First-principles data

| compound | symmetry | case | method | remark | result |
|---|---|---|---|---|---|
| silver | Fm-3m | interstitial S at the 1/2⟨110⟩ edge dislocation, b = 1/2⟨110⟩, ξ ∥ ⟨112⟩, (111) glide plane, defect repeated periodically every 9.9 Å along the line | r2SCAN on PBEsol geometries | this method missed its lab check | binding energy to the dislocation (positive if they attract) 1.13 eV |
| silicon carbide | P6_3mc | interstitial Na at the C core of the Frank partial of vacancy type, 4H polytype, b = 1/4[0001], u = ⟨11-20⟩, stacking-fault plane (0001), lowest-energy core model found, linear defect density 1 per 12.3 Å | r2SCAN meta-GGA | this method missed its lab check in Si; the clean core has a lower form, which was corrected for; the core shifts or is rebuilt, so it depends on the defects' spacing | binding energy to the dislocation (positive if they attract, Fermi level at mid-gap, charge 0 at the core and +1 in the bulk) 4.02 eV; binding energy to the dislocation (positive if they attract, charge +1) 3.88 eV |
| boron arsenide | F-43m | interstitial O at the B core of the 30° Shockley partial, Burgers vector 1/6⟨112⟩, line along ⟨110⟩, glide plane (111), core structure: glide set, with its core atoms paired along the line, one defect per 13.5 Å of line | dielectric-dependent r2SCAN hybrid on r2SCAN geometries | the same calculation in r2SCAN missed its lab check in Si | binding energy to the dislocation (positive if they attract, charge 0) 2.28 eV |
| Si | Fd-3m | interstitial Ga at the Frank partial of interstitial type, Burgers vector 1/3⟨111⟩, line along ⟨110⟩, fault plane (111), core structure: 5/7 ring, with every atom fourfold, one defect per 15.4 Å of line | dielectric-dependent r2SCAN hybrid on r2SCAN geometries | the same calculation in r2SCAN missed its lab check | binding energy to the dislocation (positive if they attract, charge +1) 1.53 eV |
| indium phosphide | F-43m | interstitial Cu at the P core of the 30° Shockley partial, Burgers vector 1/6⟨112⟩, line along ⟨110⟩, glide plane (111), core structure: glide set, with its core atoms paired along the line, one defect per 16.7 Å of line | HSE06 on r2SCAN geometries | the same calculation in r2SCAN missed its lab check in Si; includes the potential of a charged line, which depends on the cell | binding energy to the dislocation (positive if they attract, Fermi level at mid-gap, charge -1 at the core and +1 in the bulk) 0.56 eV; binding energy to the dislocation (positive if they attract, charge +1) 0.11 eV |
| gallium arsenide | F-43m | Bi on As's site at the As core of the Frank partial of vacancy type, b = 1/3⟨111⟩, ξ = ⟨110⟩, SF plane (111), best core geometry from the search, supercell length 16.0 Å per defect along the line | HSE06 on r2SCAN geometries | the same calculation in r2SCAN missed its lab check in Si; the clean core has a lower form, which was corrected for | binding energy to the dislocation (positive if they attract, Fermi level 0.26 eV above the valence band) 1.48 eV; binding energy to the dislocation (positive if they attract, Fermi level 1.22 eV above the valence band) 0.80 eV |
| cadmium telluride | F-43m | interstitial Na at the perfect screw dislocation, Burgers vector 1/2⟨110⟩, line along ⟨110⟩, core structure: shuffle set, in the middle of a six-membered ring, one defect per 18.5 Å of line | HSE06 on r2SCAN geometries | the same calculation in r2SCAN missed its lab check in Si; the core shifts or is rebuilt, so it depends on the defects' spacing | binding energy to the dislocation (positive if they attract, Fermi level 0.12 eV above the valence band) 0.99 eV; binding energy to the dislocation (positive if they attract, Fermi level 1.41 eV above the valence band) 0.27 eV |
| GaN | P63mc | Ni on Ga's site at the perfect basal screw dislocation, Burgers vector 1/3⟨11-20⟩, line along ⟨11-20⟩, core structure: shuffle set, in the middle of a six-membered ring, one defect per 12.7 Å of line | HSE06 on r2SCAN geometries | the same calculation in r2SCAN missed its lab check in Si | binding energy to the dislocation (positive if they attract, Fermi level 0.16 eV above the valence band) 1.66 eV; binding energy to the dislocation (positive if they attract, Fermi level 2.98 eV above the valence band) 0.91 eV |
| nickel | Fm-3m | Rh on Ni's site at the 1/2⟨110⟩ edge dislocation, b = 1/2⟨110⟩, ξ ∥ ⟨112⟩, (111) glide plane, defect repeated periodically every 8.7 Å along the line | RPBE | the same calculation in r2SCAN missed its lab check | binding energy to the dislocation (positive if they attract) 0.19 eV |
| gallium phosphide | F-43m | interstitial Li at the Ga core of the perfect 60° dislocation, Burgers vector 1/2⟨110⟩, line along ⟨110⟩, glide plane (111), core structure: glide set, with a 5/7 ring and a single period, one defect per 15.4 Å of line | HSE06 on r2SCAN geometries | the same calculation in r2SCAN missed its lab check in Si; the core shifts or is rebuilt, so it depends on the defects' spacing; includes the potential of a charged line, which depends on the cell | binding energy to the dislocation (positive if they attract, Fermi level at mid-gap, charge -1 at the core and +1 in the bulk) 0.08 eV; binding energy to the dislocation (positive if they attract, charge +1) -0.01 eV |
| zinc oxide | P6_3mc | Na on Zn's site at the perfect basal screw dislocation, Burgers vector 1/3⟨11-20⟩, line along ⟨11-20⟩, core structure: shuffle set, in the middle of a six-membered ring, one defect per 12.9 Å of line | HSE06 on r2SCAN geometries | the same calculation in r2SCAN missed its lab check in Si | binding energy to the dislocation (positive if they attract, Fermi level 0.03 eV above the valence band) 0.61 eV; binding energy to the dislocation (positive if they attract, Fermi level 2.46 eV above the valence band) 0.61 eV |
| gallium antimonide | F-43m | Zn on Ga's site at the Sb core of the 90° Shockley partial, Burgers vector 1/6⟨112⟩, line along ⟨110⟩, glide plane (111), core structure: glide set, with the double-period reconstruction, one defect per 17.3 Å of line | HSE06 on r2SCAN geometries | the same calculation in r2SCAN missed its lab check in Si; includes the potential of a charged line, which depends on the cell; an electronic state is unsure | binding energy to the dislocation (positive if they attract, Fermi level 0.1 eV above the valence band) 0.45 eV; binding energy to the dislocation (positive if they attract, Fermi level 0.58 eV above the valence band) 0.45 eV |
| Ge | Fd-3m | P on Ge's site at the 90° Shockley partial, Burgers vector 1/6⟨112⟩, line along ⟨110⟩, glide plane (111), core structure: glide set, with the single-period reconstruction, one defect per 16.1 Å of line | HSE06 on r2SCAN geometries | the same calculation in r2SCAN missed its lab check in Si; an electronic state is unsure | binding energy to the dislocation (positive if they attract, Fermi level at mid-gap, charge -1 at the core and +1 in the bulk) 0.44 eV; binding energy to the dislocation (positive if they attract, charge +1) 0.40 eV |
| aluminum phosphide | F-43m | Zn on Al's site at the P core of the 30° Shockley partial, Burgers vector 1/6⟨112⟩, line along ⟨110⟩, glide plane (111), core structure: glide set, with its core atoms paired along the line, one defect per 15.5 Å of line | r2SCAN meta-GGA | this method missed its lab check in Si; includes the potential of a charged line, which depends on the cell | binding energy to the dislocation (positive if they attract, Fermi level 1.04 eV above the valence band) 0.42 eV; binding energy to the dislocation (positive if they attract, Fermi level 1.38 eV above the valence band) 0.42 eV |
| AlAs | F-43m | Zn on Al's site at the As core of the 30° Shockley partial, Burgers vector 1/6⟨112⟩, line along ⟨110⟩, glide plane (111), core structure: glide set, with its core atoms paired along the line, one defect per 16.1 Å of line | r2SCAN meta-GGA | this method missed its lab check in Si; includes the potential of a charged line, which depends on the cell | binding energy to the dislocation (positive if they attract, charge -1) 0.39 eV |
| boron phosphide | F-43m | Ga on P's site at the P core of the 30° Shockley partial, Burgers vector 1/6⟨112⟩, line along ⟨110⟩, glide plane (111), core structure: glide set, with its core atoms paired along the line, one defect per 12.8 Å of line | r2SCAN meta-GGA | this method missed its lab check in Si; includes the potential of a charged line, which depends on the cell | binding energy to the dislocation (positive if they attract, Fermi level at mid-gap, charge -2 at the core and -1 in the bulk) 1.60 eV; binding energy to the dislocation (positive if they attract, charge -1) 1.47 eV; binding energy to the dislocation (positive if they attract, charge -2) 1.89 eV |